Computed values

Crystal & Method & Interface energy [J/m²] \\
\hline
Ti5Si3 on CdZnTe2(110) & r²SCAN & 1.01 \\